Simulation summary

At the r2SCAN+rVV10 level, one Ne atom in amorphous Al2O3 (at one cell's bottleneck, in a ring of 6 Al and 6 O atoms, centred 0.68 Å from the nearest atom of the undisturbed glass, closest contact Ne to O 2.17 Å) (remark: a learned potential made the glass; bonds of the glass change) shows a jump length across the barrier of 4.9 Å, a maximum net displacement of a glass atom in the jump over the barrier of 0.3 Å, an activation energy for that single hop out of the shallower well (coarser computational settings) of 1.24 eV and a migration energy Em for that individual jump from its deeper side, computed with coarser settings of 1.34 eV. According to r2SCAN+rVV10, one Kr atom in low-density non-crystalline SiO₂ (bottleneck of one cell, ring = 9 Si + 9 O, d(bottleneck center–nearest atom) = 2.58 Å in the unperturbed host, guest–host d_min = 2.88 Å for Kr···O) (remark: the glass is a bond-switching model) has a jump length across the barrier of 5.5 Å, a maximum net displacement of a glass atom in the jump over the barrier of 0.0 Å, an activation energy for that single hop out of the shallower well (coarser computational settings) of 0.45 eV and a migration energy Em for that individual jump from its deeper side, computed with coarser settings of 0.47 eV. At the r2SCAN+rVV10 level, one He atom in Si₂N₂O with an amorphous structure (bottleneck in one amorphous cell, ringed by 5 Si, 4 N and 1 O atoms, centred 2.1 Å from the closest atom of the unperturbed matrix, shortest contact d(He–N) = 2.23 Å) (remark: a learned potential made the glass) shows a jump length across the barrier of 5.4 Å, a maximum net displacement of a glass atom in the jump over the barrier of 0.1 Å, an activation energy for that single hop out of the shallower well (coarser computational settings) of 0.39 eV and a migration energy Em for that individual jump from its deeper side, computed with coarser settings of 0.74 eV. At the r2SCAN+rVV10 level, one HCl molecule in hydrogen-containing amorphous carbon (36 at.% H, cell formula C₉₆H₅₄) (at the bottleneck of one cell, ring of 24 C atoms, centered 1.65 Å from the nearest atom of the unperturbed glass, shortest H–C distance 1.62 Å) (remark: the glass is a bond-switching model; for the intact gas, which may also react with the glass; a lower path may be missing) shows a jump length across the barrier of 4.6 Å, a maximum net displacement of a glass atom in the jump over the barrier of 0.5 Å, an activation energy for that single hop out of the shallower well (coarser computational settings) of 1.50 eV and a migration energy Em for that individual jump from its deeper side, computed with coarser settings of 2.10 eV. At the r2SCAN+rVV10 level, one Ne atom in amorphous SiO2 with one OH group to six Si (modelled as Si36O75H6) (at one cell's bottleneck, in a ring of 7 Si and 7 O atoms, centred 2.01 Å from the nearest atom of the undisturbed glass, closest contact Ne to H 2.16 Å) (remark: the glass is a bond-switching model) shows a jump length across the barrier of 6.0 Å, a maximum net displacement of a glass atom in the jump over the barrier of 0.2 Å, an activation energy for that single hop out of the shallower well (coarser computational settings) of 0.58 eV and a migration energy Em for that individual jump from its deeper side, computed with coarser settings of 0.60 eV. At the r2SCAN+rVV10 level, one He atom in a-BN with sp² hybridization (at the migration bottleneck of one model cell, inside a ring containing 8 B and 8 N, centre 2.03 Å from the nearest atom of the guest-free glass, minimum guest–host distance 2.17 Å (He–B)) (remark: the glass is a bond-switching model) shows a jump length across the barrier of 6.0 Å, a maximum net displacement of a glass atom in the jump over the barrier of 0.1 Å, an activation energy for that single hop out of the shallower well (coarser computational settings) of 0.21 eV and a migration energy Em for that individual jump from its deeper side, computed with coarser settings of 0.42 eV. According to r2SCAN+rVV10, one Ne atom in low-k organosilicate glass (SiCOH) with a 1:3 CH3:Si ratio (Si₃₀C₁₀O₅₅H₃₀ supercell) (bottleneck of one cell, d(center–nearest atom) = 2.05 Å in the unperturbed host, guest–host d_min = 2.22 Å for Ne···H) (remark: the glass is a bond-switching model) has a jump length across the barrier of 4.8 Å, a maximum net displacement of a glass atom in the jump over the barrier of 0.1 Å, an activation energy for that single hop out of the shallower well (coarser computational settings) of 0.09 eV and a migration energy Em for that individual jump from its deeper side, computed with coarser settings of 0.10 eV. According to r2SCAN+rVV10, one N2 molecule in a-SiCN:H with 39 at.% H (modeled as Si₃₆N₂₂C₂₈H₅₄) (at the bottleneck of a single glass model, ring made of 13 Si, 10 C and 3 N, centered 1.78 Å from the nearest atom of the undeformed glass, closest gas–glass pair N–H at 2.28 Å) (remark: the glass is a bond-switching model) has a jump length across the barrier of 5.6 Å, a maximum net displacement of a glass atom in the jump over the barrier of 0.2 Å, an activation energy for that single hop out of the shallower well (coarser computational settings) of 0.62 eV and a migration energy Em for that individual jump from its deeper side, computed with coarser settings of 0.73 eV. At the r2SCAN+rVV10 level, one CO molecule in amorphous organosilicate dielectric (SiCOH) averaging 0.67 methyl groups per silicon atom (simulated as Si₂₇C₁₈O₄₅H₅₄) (bottleneck of one cell, d(center–nearest atom) = 1.86 Å in the unperturbed host, guest–host d_min = 2.44 Å for C···H) (remark: the glass is a bond-switching model) shows a jump length across the barrier of 5.7 Å, a maximum net displacement of a glass atom in the jump over the barrier of 1.9 Å, an activation energy for that single hop out of the shallower well (coarser computational settings) of 0.20 eV and a migration energy Em for that individual jump from its deeper side, computed with coarser settings of 0.36 eV. According to r2SCAN+rVV10, one triplet O2 molecule in amorphous SiOCN with 11 at.% H (Si₄₀O₄₀N₁₈C₁₀H₁₄ model) (at one cell's bottleneck, in a ring of 8 Si, 1 C, 2 N and 5 O atoms, centred 2.12 Å from the nearest atom of the undisturbed glass, closest contact O to H 2.27 Å) (remark: the glass is a bond-switching model; the search can miss sites where the gas takes an electron or reacts) has a jump length across the barrier of 5.4 Å, a maximum net displacement of a glass atom in the jump over the barrier of 0.0 Å, an activation energy for that single hop out of the shallower well (coarser computational settings) of 0.38 eV and a migration energy Em for that individual jump from its deeper side, computed with coarser settings of 0.38 eV. According to r2SCAN+rVV10, one Ar atom in borophosphosilicate glass with a 3:2:14 molar ratio of boron to phosphorus to silicon (model composition Si₂₈B₆P₄O₇₅) (at one cell's bottleneck, in a ring of 5 Si, 3 B, 2 P and 10 O atoms, centred 1.95 Å from the nearest atom of the undisturbed glass, closest contact Ar to B 2.56 Å) (remark: the glass is a bond-switching model) has a jump length across the barrier of 4.4 Å, a maximum net displacement of a glass atom in the jump over the barrier of 0.9 Å, an activation energy for that single hop out of the shallower well (coarser computational settings) of 0.53 eV and a migration energy Em for that individual jump from its deeper side, computed with coarser settings of 0.94 eV. According to r2SCAN+rVV10, one N2 molecule in hydrogenated amorphous silicon carbide (SiC:H) with 42% H (modelled as Si40C44H60) (at one cell's bottleneck, in a ring of 9 Si and 9 C atoms, centred 1.51 Å from the nearest atom of the undisturbed glass, closest contact N to H 1.86 Å) (remark: the glass is a bond-switching model; the top is approximate, as no saddle converged) has a jump length across the barrier of 6.0 Å, a maximum net displacement of a glass atom in the jump over the barrier of 2.3 Å, an activation energy for that single hop out of the shallower well (coarser computational settings) of 1.31 eV and a migration energy Em for that individual jump from its deeper side, computed with coarser settings of 2.29 eV.